Na2CdSiSe4 [I-4], Bi substituting for Si, 1 in 4 by GGA-PBEsol → net spin moment of the cell 0.926 μB, largest spin moment on one atom 0.114 μB
RbUO3 [Pm-3m], Na substituting for Rb, 1 in 8 by LDA+U → net spin moment of the cell 8 μB, largest spin moment on one atom 0.852 μB
O9 Rh1 Sr3 Ti2 [#164], Ti-site Bi (BiTi), 1-in-6 replacement by HISS → net spin moment of the cell 2 μB, largest spin moment on one atom 0.422 μB
Al2 S2 Se1 [#109], neutral Al vacancy (VAl), calculated in a cell of 40 atoms by PBEsol+SOC → net spin moment of the cell 1 μB, largest spin moment on one atom 0.276 μB, largest orbital moment on one atom, in size 0.001 μB
Cu2 Mn1 S4 Zr1 [#42], neutral Cu-on-Zr antisite defect (CuZr), calculated in a cell of 32 atoms by GGA-PBEsol (remark: doubtful) → net spin moment of the cell 0.180 μB, largest spin moment on one atom 3.937 μB
Ni2InO4 [I41/amd], Cu substituting for Ni, 1 in 8 by HSE → net spin moment of the cell 13 μB, largest spin moment on one atom 1.545 μB
Ga5 In3 Sb9 Ti1 [#9], distant dopant pair by r2SCAN+D3(BJ) → net spin moment of the cell 2 μB, largest spin moment on one atom 0.954 μB
As3 In8 P5 [#156], neutral In vacancy (VIn) (site 2 of 8), calculated in a cell of 48 atoms by GGA-PBEsol (remark: doubtful: the moment doesn't fit the electron count, so bands are partly filled on this k-mesh) → net spin moment of the cell 0.706 μB, largest spin moment on one atom 0.190 μB
Ba2OFAt [C2/m], neutral Ba vacancy (5-fold site), 30-atom cell by r²SCAN → net spin moment of the cell 2 μB, largest spin moment on one atom 0.634 μB
delafossite AgInO2 [R-3m], Se substituting for Ag, 1 in 16 by r2SCAN+D3(BJ) → net spin moment of the cell 1 μB, largest spin moment on one atom 0.252 μB
MgCd2Se3 [Cm], As substituting for Se (site 2 of 6), 1 in 12 by GGA-PBEsol (remark: doubtful: it relaxed to a cell whose proportions differ from the given one's by over 8%) → net spin moment of the cell 0.556 μB, largest spin moment on one atom 0.173 μB
In2B5N7 [Cm], Si substituting for B (site 4 of 5), 1 in 15 by TM (remark: doubtful) → net spin moment of the cell 0.185 μB, largest spin moment on one atom 0.047 μB
KCuSe [P63/mmc], As substituting for Se, 1 in 8 by AM05 (remark: doubtful) → net spin moment of the cell 0.313 μB, largest spin moment on one atom 0.041 μB
LiCa3SbO6 [R-3c], Na substituting for Ca, 1 in 12 by GGA-PBEsol → net spin moment of the cell 0.980 μB, largest spin moment on one atom 0.063 μB
cubic SrTiO$_{3}$ [#221], Ti-site Gd (GdTi), 1-in-8 replacement by r²SCAN → net spin moment of the cell 6 μB, largest spin moment on one atom 6.531 μB
B1 Ba1 Na1 O3 [#12], neutral Ba vacancy (VBa), calculated in a cell of 48 atoms by DSH → net spin moment of the cell 2 μB, largest spin moment on one atom 0.376 μB
zircon-type ScVO4 [I41/amd], Li substituting for Sc, 1 in 6 by r²SCAN (remark: doubtful) → net spin moment of the cell 0.453 μB, largest spin moment on one atom 0.192 μB
Cr1 P1 Ta1 [#157], neutral O interstitial (O$_{i}$), calculated in a cell of 27 atoms by HSE (remark: doubtful: the run may have ended in a false, metastable or unconverged electronic or spin state) → net spin moment of the cell 0.475 μB, largest spin moment on one atom 1.161 μB
double perovskite Sr$_{2}$CoNbO$_{6}$ [#225], neutral Nb-on-Co antisite defect (NbCo), calculated in a cell of 40 atoms by r²SCAN → net spin moment of the cell 10 μB, largest spin moment on one atom 2.783 μB
H6 Na4 Ru1 [#167], Ru-site Ir (IrRu), 1-in-4 replacement by DD-PBE0 (remark: doubtful) → net spin moment of the cell 0.500 μB, largest spin moment on one atom 0.089 μB
Cs2 O7 U2 [#12], neutral O vacancy (VO) (4-fold site), calculated in a cell of 33 atoms by r²SCAN → net spin moment of the cell 2 μB, largest spin moment on one atom 1.119 μB
As1 In4 P2 Sb1 [#115], Sb-site Sn (SnSb), 1-in-4 replacement by GGA-PBEsol (remark: doubtful) → net spin moment of the cell 0.254 μB, largest spin moment on one atom 0.050 μB
LiTiP2O7 [P21], neutral Ti vacancy, 44-atom cell by GGA-PBEsol → net spin moment of the cell 0.000 μB, largest spin moment on one atom 0.000 μB
Cr2TiO4 [C2/c], neutral Ti-on-Cr antisite, 28-atom cell by BEEF-vdW → net spin moment of the cell 2 μB, largest spin moment on one atom 3.415 μB